First-principles data

| Crystal | Symmetry | System | Method | Remark | Result |
|---|---|---|---|---|---|
| amorphous In-Ga-Zn oxide (In:Ga:Zn = 1:4:1) | - | O atom (bonded to 2 Ga and 1 Zn at 1.79 to 1.96 Å), defect-free, quenched sample 7 | DFT-r2SCAN | such values missed their lab check; a learned potential made the glass | nuclear quadrupole coupling constant C_Q of ¹⁷O 5.14 MHz; asymmetry parameter η of the electric field gradient tensor 0.38 |
| amorphous oxide of Ga and Zn in the atomic ratio 2:1 | - | 12 non-hydroxyl O atoms (those within 4 Å of the defect) at interstitial H (charge -1; as a hydroxyl; nearest metals Ga at 2.4 Å, Ga at 2.6 Å, Ga at 2.8 Å, Ga at 2.9 Å and Ga at 3.1 Å) | DFT-r2SCAN | not checked against measurements; a learned potential made the glass; metals trap two of the electrons; without the cell's charged background, about 0.2 eV higher per unit of positive charge | initial-state ⟨EB(defect) − EB(no defect)⟩ for the O 1s level of the same atoms -0.04 eV |
| 4H-SiC(0001), with one H on each top Si atom, after replacing 1.0 H per nm² by I | - | reaction H(surface) + HI(g) → I(surface) + H2(g), 0.98 nm² cell | HSE06//r²SCAN+rVV10 | r2SCAN+rVV10 missed its lab check on metals; on the hexagonally stacked one of this polytype's two terraces | mean differential reaction energy over the range from zero to this coverage -0.55 eV |
| near-interface O vacancy in GeO2/Ge(001) | - | 2.1 Å into the amorphous GeO2 from interface 1, total charge 0, reaction: Ge-Ge + HF → Ge-F + H-Ge | RPBE | one path at one site in one model; the reactants have a lower arrangement; not checked against measurements | forward activation energy 1.90 eV; reaction energy (negative = exothermic) 0.41 eV |
| amorphous oxide of Ga and Zn in the atomic ratio 1:5 | - | O atom (bonded to 4 Zn; 3.15 Å from the defect) at interstitial H (charge +1; as a hydroxyl; nearest metals Zn at 2.3 Å, Zn at 2.5 Å, Zn at 2.5 Å, Zn at 2.6 Å and Zn at 2.7 Å) | DFT-r2SCAN | not checked against measurements; a learned potential made the glass; without the cell's charged background, about 0.2 eV higher per unit of positive charge; with the core hole its sign may differ | initial-state O 1s core-level shift (CLS) from the mean O binding energy in the defect-free film 0.01 eV; defect-induced initial-state shift in the O 1s binding energy of the same atom 0.12 eV |
| a-InGaZnO (In:Ga:Zn = 1:2:1) | - | O atom (bonded to 1 In, 1 Ga and 1 Zn; 3.55 Å from the defect) at an O vacancy (charge +2; the missing O was bonded to 1 In, 1 Ga and 2 Zn; nearest metals Ga at 2.5 Å, In at 2.6 Å, Zn at 2.6 Å, Zn at 3.4 Å and Ga at 3.5 Å) | DFT-r2SCAN | such values missed their lab check; a learned potential made the glass | nuclear quadrupole coupling constant C_Q of ¹⁷O 5.28 MHz; asymmetry parameter η of the electric field gradient tensor 0.51 |
| aqueous Hf-O scission with H2O2 as the etching species (no O-O cleavage, HfF3-OHf(OH)3 cluster for HfO2) | - | 3 additional explicit H₂O, etchant at 1 mol L⁻¹, path starting with binding of the new group at the metal center | ωB97M-V/SMD//B3LYP-D4 | this method missed its lab check; the change with temperature is unreliable; the metal has fewer neighbors than in many solids, so may react far more easily than its film; the metal may hold too few waters; ωB97M-V's barriers on metals are below measured ones; forms with a further bridge, which can be much lower, were left out | Gibbs energy of activation at 80 °C taken as the largest increase from the reactants or any preceding minimum 67.1 kJ mol⁻¹; log10(k_Eyring/s⁻¹) per bond at 80 °C with 1 mol/L etchant 2.9 |
| alpha-cristobalite SiO2 (101) surface carrying 4.9 × 10¹⁴ single silanols/cm² | - | band of the bend of OH bonded to Si (mixed with the Si-O stretch of OH bonded to Si; motion of the slab's own bonds; the higher in wavenumber of 2 such; one mode per cell) at the reacting site before the step O-MoCl4* + H2O → O-MoCl3(OH)* + HCl (earlier: MoCl5 binds at O-H and loses Cl as HCl), cell area 1.6 nm² | r²SCAN+rVV10 | such values missed their lab check in r2SCAN+rVV10 | vibrational frequency in the harmonic approximation 986 cm⁻¹ |
| aqueous oxidation of the Si-Ge bond of SiH-Ge at a corner of a ten-atom cage cut from silicon and capped with H, as on a (111) face, with Si elsewhere (a cluster model of SiGe) by peracetic acid | - | one-step oxidation, [etchant] = 1 M, 3 extra explicit H2O | B3LYP-D4/C-PCM | this method missed its lab check; ωB97M-V's barriers for Ge and SiGe are far above those from measured etch rates | increase in Gibbs energy at 25 °C across the pair of points setting the barrier in ωB97M-V 112.4 kJ mol⁻¹ |
| the reaction Mo(CH2CHCH2)Cp(CO)2* → Mo(CH2CCH2)Cp(CO)2* + H* on Mo(111) | - | - | r²SCAN+rVV10//rev-vdW-DF2 | this method puts whole depositions too far uphill | ΔrE for separately adsorbed species -0.49 eV |
| o-Hf0.5Zr0.5O2 layer with TiN(111) contacts on both sides and a surplus of 5.6 O atoms per nm² | - | La on Ti's site (0.3 Å outside the electrode's outer plane that the polarization points towards; nearest its centre are La at 0.0 Å, N at 2.4 Å and O at 2.4 Å) in a stack | PBEsol on r²SCAN geometries | atoms' shifts narrowly missed their lab check; one small model of the interface; the oxide has a head-to-head domain wall | defect-induced initial-state Ti 2p core-level shift averaged over 2 atoms at 3.1 Å from the defect centre, 2nd highest of the 3 groups at that distance -0.08 eV; initial-state Ti 2p BE shift due to the defect for the atom with the highest of 3 distinct values 3.1 Å from its center 0.06 eV; defect-induced Hf 4f BE shift in the initial-state approximation (one atom, 3.1 Å from the defect center) -0.35 eV; initial-state Ti 2p binding-energy shift caused by the defect (one atom 3.2 Å from the defect's centre, the 4th highest in value of 4 sorts there) -0.01 eV; initial-state Ti 2p core-electron binding energy shift (ΔCEBE) induced by the defect on one atom lying 3.2 Å from its centre, the 3rd of 4 classes at that radius from highest to lowest value 0.05 eV; defect-induced initial-state Ti 2p core-level shift averaged over 2 atoms at 3.2 Å from the defect centre, 2nd highest of the 4 groups at that distance 0.15 eV |
| dissociation of adsorbed SiH2I2 into adsorbed SiHI2 and H on Si/Ti-terminated C54 TiSi2(131) (a < b < c setting) | - | - | optB88-vdW//rev-vdW-DF2 | not checked against measurements; an adsorbate has partly split | ΔrE for separately adsorbed species -0.48 eV |
| amorphous In-Zn oxide (In:Zn = 2:1) | - | Zn atom (bonded to 4 O; 3.05 Å from the defect) at an O vacancy (charge 0; the missing O was bonded to 3 In; nearest metals In at 1.9 Å, In at 2.0 Å, In at 2.5 Å, Zn at 3.0 Å and Zn at 3.1 Å) | HSE06 on r²SCAN geometries | such values missed their lab check; a learned potential made the glass | ⁶⁷Zn quadrupolar coupling constant C_Q -18.5 MHz |
| amorphous oxide of In and Ga in the atomic ratio 1:5 | - | O atom (neighbours Ga at 1.85 Å (which has 5 O), Ga at 1.88 Å (5 O), Ga at 1.94 Å (4 O); 2.62 Å from the defect) at an O vacancy (charge 0; the missing O was bonded to 3 Ga; nearest metals Ga at 1.5 Å, Ga at 1.6 Å, Ga at 2.1 Å, Ga at 3.3 Å and Ga at 3.4 Å) | DFT-r2SCAN | not checked against measurements; a learned potential made the glass; with the core hole its sign may differ | initial-state O 1s core-level shift (CLS) from the mean O binding energy in the defect-free film 0.43 eV; defect-induced initial-state shift in the O 1s binding energy of the same atom 0.54 eV |
| N diffusion along the coincidence interface of Rh(111) with N-terminated wurtzite AlN(000-1) | - | 4:3 coincidence cell, rotation angle 30°, AlN strained by -0.1% and -0.1% | RPBE | the same calculation in r2SCAN missed its lab check; an idealized interface | activation energy for migration of interstitial N along [-101] 0.95 eV; activation energy for migration of interstitial N along [1-21] 0.95 eV |
| amorphous In2O3 | - | O atom (bonded to 4 In; 3.16 Å from the defect) at interstitial H (charge -1; as H on metal; nearest metals In at 1.9 Å, In at 2.7 Å, In at 2.9 Å, In at 3.1 Å and In at 3.2 Å) | LAK on r²SCAN geometries | such values missed their lab check; a learned potential made the glass; usually not the lowest form at this charge | nuclear quadrupole coupling constant C_Q of ¹⁷O 1.97 MHz |
| pristine (0001) facet of α-phase Al2O3 | - | Ta atom (bonded to 4 N, and to O of the surface) of intact adsorbed Ta(NtBu)(NEt2)3, coverage = 0.73/nm2 | PBEsol ΔSCF on r²SCAN+rVV10 geometries | not checked against measurements; partly dissociated, with a bond stretched by over 18%; less sure for a transition metal in a compound | core-level Ta 4f7/2 binding-energy shift (relative to Ta bonded to 4 N in gaseous Ta(NtBu)(NEt2)3) 1.17 eV |
| substitutional Mg at the Ti site 3.1 Å below the Si/Ti-terminated TiSi(210) surface | - | b < c < a setting | rev-vdW-DF2 | - | Mg height above the topmost atoms of the clean surface -3.03 Å; Mg offset from the lattice site 0.12 Å; distance between Mg and the closest Si atom 2.61 Å; distance between Mg and the closest Ti atom 2.98 Å; Bader charge on Mg 1.52 e; Δr_max (host atoms) 0.17 Å |
| wurtzite ZnO | P63mc | Os on Zn's site, charge +3, spin 1/2, about Cs symmetry, nucleus: Zn with 3 O at 1.89 to 1.97 Å, 3.11 Å from the atom with the most spin | DD-PBE0 on HSE06 geometries | the isotropic part lacks core polarization | isotropic hyperfine coupling constant of ⁶⁷Zn 13.4 MHz; ⁶⁷Zn anisotropic hyperfine constant b (A∥ = a + 2b) 0.57 MHz |
| amorphous oxide of In and Ga in the atomic ratio 1:2 | - | Ga atom (bonded to 5 O; 3.12 Å from the defect) at interstitial H (charge -1; as a hydroxyl; nearest metals Ga at 2.5 Å, In at 2.7 Å, Ga at 3.1 Å, In at 3.2 Å and Ga at 3.2 Å) | HSE06 on r²SCAN geometries | such values missed their lab check; a learned potential made the glass; the structure isn't a minimum in HSE06; metals trap two of the electrons, and in HSE06 such forms are almost never as stable as charge +1; includes a lasting rearrangement of the glass | NQCC C_Q for Ga-71 14.5 MHz |
| transition structure for formation of TaH3(CH3O)2 and AlH2(CH3O) via gas-phase ligand exchange of TaH2(CH3O)3 with AlH3 | - | reaction path with spin multiplicity 1 | ωB97X-D3(BJ) | - | imaginary frequency ν‡ (absolute value) 225 cm⁻¹; bond length d_Ta–Al of the additional bond between the two reacting species 2.77 Å; Mayer bond order (MBO) of the additional Ta–Al bond linking the reactants 0.38; bond length d_H–Al of the additional bond between the two reacting species 1.69 Å; Mayer bond order (MBO) of the additional H–Al bond linking the reactants 0.51; Hirshfeld partial charge summed over the first reactant's atoms 0.12 e |
| amorphous Si3N4 with 4.3 F and 4.3 NH per nm² | - | etch step (*N)SiF3 + Cl(g) → *N• + SiClF3(g) (Cl• breaking the last Si-N back bond, from the Si side; once the site has reacted with 2 HF), four-coordinate silicon site, initial bond distances 1.57, 1.58 and 1.58 Å to fluorine and 1.67 Å to nitrogen, 1.16 nm² cell | transition-state theory on r²SCAN+rVV10 | this method missed its lab check on barriers; a higher saddle may lie on the way; its edge-sharing tetrahedra may be unusually reactive; one patch of a glass that a learned potential made; one site of one small amorphous model; semilocal DFT tends to lower or remove radicals' barriers; the products lie above the transition state; the surface is metastable, as it has a lower form; without the halogen atom's spin-orbit coupling | log10 of the rate per vacant site in s⁻¹ for barrier crossing from the gas phase, 1 Torr and 600 °C 4.7 |
| an O vacancy in amorphous In-Mg-Zn oxide (In:Mg:Zn = 3:1:2) | - | mean over sites | DFT-HSE06 | a learned potential made the glass; probably too shallow; leaves out levels buried in the valence band, so may be too shallow; some of its traps are shallow in r2SCAN, and may ionise in a larger cell | position of the filled Kohn-Sham defect state relative to the CBM, q = 0 -1.04 eV |
| one V atom on free-standing monolayer 1T-HfSe2 with one Se vacancy in the upper face | - | - | RPBE on r²SCAN+rVV10 geometries | the same calculation in r2SCAN+rVV10 missed its lab check; may not be converged | ETS − E_free atom for penetration through the sheet -1.37 eV; energy difference between the penetration transition state and an adatom on the pristine sheet, positive if the transition state is higher 1.63 eV |
| ordered Mg0.25Zn0.75Se | P-43m | Re atom occupying a Zn lattice site, alloy with an ordered atomic arrangement | r²SCAN with HSE06 band edges | spin-orbit coupling matters here, and is left out; less sure for a partly filled d or f shell; the host's gap may be too narrow | (+1/+2) double donor level above the valence band 0.82 eV; (+1/+2) double donor level below the conduction band 1.82 eV |
| Al(EtCp) adsorbed on Al-terminated NiAl(100) | - | - | r²SCAN+rVV10//rev-vdW-DF2 | the same calculation in rev-vdW-DF2 missed its lab check on binding energies; an adsorbate's ring lies on the surface, and has nearly left its metal | harmonic Gibbs free energy of adsorption at 10 Pa and 200 °C -1.39 eV; harmonic Gibbs free energy of adsorption at 10 Pa and 300 °C -1.07 eV; harmonic Gibbs free energy of adsorption at 10 Pa and 400 °C -0.76 eV |
| Hf at the Ru(0001)/O-terminated α-quartz SiO2(0001) coincidence interface | - | Γ = 1/0.82 atoms/nm², 13:4 interface supercell, twisted by 13.9°, SiO2 lattice strained -0.9% and -0.9% | DFT-r2SCAN | this method missed its lab check; an idealized interface, with no sites tried inside the SiO2; the fracture surfaces are metastable; the bare oxygen-rich face may have a lower form | change in Griffith work of interfacial separation per solute atom (Rice-Wang, negative if embrittling), solute on the ruthenium fracture surface 2.81 eV; change in ideal work of separation per area, solute remaining on the Ru surface 0.55 J m-2 |
| polar orthorhombic (Pca21) Hf0.5Zr0.5O2 with Zn on 3.12% of the cation sites and compensating vacancies on 1.56% of the O sites | - | clamped to the polar phase's (111) plane at +2% biaxial strain, in its own lowest orientation, one quasi-random Zr16Hf15ZnO63 cell | DFT-r2SCAN | not checked against measurements | min(apc, bpc, cpc) 5.093 Å; length of the middle pseudocubic axis 5.118 Å; longest pseudocubic axis 5.317 Å |
| freestanding HfO2 membrane with (101) faces and 8 cation layers, derived from the polar oIII polymorph (Pca2_1) | - | ε_biaxial = +1.5%, bare slab, polar axis ∥ [001] | HSE06 on r²SCAN+rVV10 geometries | not checked against measurements; it may have no barrier to the lower form; only metastable | vacuum-level shift on going from the negatively to the positively polarised face -1.70 eV |
| ordered Mg0.125Zn0.875Se | F-43m | As interstitial, alloy with an ordered atomic arrangement | r²SCAN with HSE06 band edges | a lower state may be missing; a further charge may be stable | q_min (lowest stable charge state) -1 e |
| the gas-phase oxidative addition Ru(CO)4 + GeH4 → RuH(GeH3)(CO)4 | - | - | PBE0-D3(BJ)//ωB97X-D3(BJ) | the same calculation in ωB97M-V missed its lab check on transition metals' reaction enthalpies | heat of reaction ΔH at 298 K -147.9 kJ mol⁻¹ |
| a-InGaZnO4 (6.9 OH/nm²) | - | band of the O-H stretch of hydrogen-bonded OH bonded to In and Zn (one mode per cell) at the reacting site before the step O-H* + O-SiH2(NHtBu)* → (O)2SiH2* + tBuNH2 (earlier: SiH2(NHtBu)2 binds at O-H and loses NHtBu as tBuNH2), cell area 1.2 nm² | r²SCAN+rVV10 | one small patch, and a learned potential made the glass | ⟨d⟩ of the stretching bonds 0.970 Å; Cartesian interatomic force constant along the bond 46.3 eV/Å²; hydrogen-bonded H···O separation 2.07 Å |